First-principles data

Sn4PbSi3 (R3m) was studied in HISS, where its elastic constant C33 equals 128.6 GPa, its elastic constant C44 equals 32.63 GPa, its Poisson's ratio (Hill average) equals 0.243, its longitudinal speed of sound in a polycrystal equals 4.386 km/s, its transverse speed of sound in a polycrystal equals 2.555 km/s and its elastic Debye temperature equals 274.2 K.

Within DFT-r2SCAN, CuAg3 (P4/mmm) is found to have an elastic constant C33 of 128.3 GPa, an elastic constant C44 of 51.15 GPa, a Poisson's ratio (Hill average) of 0.367, a longitudinal speed of sound in a polycrystal of 3.941 km/s, a transverse speed of sound in a polycrystal of 1.805 km/s and an elastic Debye temperature of 241.0 K.

Within DFT-PBEsol, NbTiGeC (P-6m2) is found to have an elastic constant C33 of 295.1 GPa, an elastic constant C44 of 139.9 GPa, a Poisson's ratio (Hill average) of 0.295, a longitudinal speed of sound in a polycrystal of 6.649 km/s, a transverse speed of sound in a polycrystal of 3.585 km/s and an elastic Debye temperature of 500.4 K.

Within DFT-PBEsol, Ti3TaIn2 (P-3m1) is found to have an elastic constant C33 of 237.2 GPa, an elastic constant C44 of 61.08 GPa, a Drude plasma energy (mean over directions) of 2.689 eV, a Drude plasma energy (in the basal plane) of 2.793 eV, a Drude plasma energy (along c) of 2.468 eV and a resistivity times mean free path, ρλ (mean over directions) of 19.36 10⁻¹⁶ Ω m².